Calculated properties

InB<sub>3</sub>N<sub>2</sub>As<sub>2</sub> (space group R3m) | GGA-PBEsol | volume per atom 12.3 Å³/atom
In2SeS (space group P-6m2), +2% biaxial strain in the (0001) plane | PET-MAD-S 1.6+D3(BJ) (machine-learned potential) | volume per atom 28.6 Å³/atom
Lu2IrCoC2 (space group Pmmm) | MACE-MPA-0 (machine-learned potential) (remark: without LO-TO splitting) | top zone-centre optical mode 843 1/cm
ordered Ta<sub>0.5</sub>Nb<sub>0.5</sub>Ru (space group I4/mmm), at 7.5 gigapascals | GGA-PBE | volume per atom 15.5 Å³/atom
Cu<sub>2</sub>AlGaO<sub>4</sub> (space group P-3m1), at 3 gigapascals | GGA-PBEsol | calculated minimum direct band gap 2.204 eV
Fe<sub>2</sub>Pt<sub>2</sub>PdNi (space group Cm) | PET-OMat-S (machine-learned potential) | bulk modulus 160 GPa
HfNbO₄ (space group P-4m2, tetragonal), under uniaxial strain of +3.6% in the [001] direction | GGA-PBEsol | calculated band gap 0.00 eV
Tl<sub>2</sub>SbBi (space group P4/mmm), in the In<sub>2</sub>SbBi lattice | DFT-LDA (remark: doubtful) | density of electronic states g(E) within roughly 0.2 eV on either side of the Fermi level 0.485 states/eV per atom | average v<sub>F</sub> 5.551 10⁵ m/s